Simulation summary

YMnFeSi2 (No. 22), pressurized to 12 GPa by DFT (LDA) => net magnetization 0.42 μ_B/atom
CaLa2Zn6 (No. 191) by DFT-r2SCAN => formation enthalpy -0.35 eV atom⁻¹
GST-124 (GeSb2Te4) (No. 160), applied [1-100]–[0001] shear of +1.5% by DFT (LDA) => strain energy per atom 0.421 meV per atom, shear stress component 0.310 GPa
YS2 (P21/c) by DFT-r2SCAN => lowest q = 0 optical phonon frequency ν_opt (minus sign if imaginary) 83.81 cm^-1